{"formula": "InGaSSe", "case": "sheet, +1% biaxial strain in its plane", "xc": "r²SCAN", "average electron effective mass [m₀]": 0.21}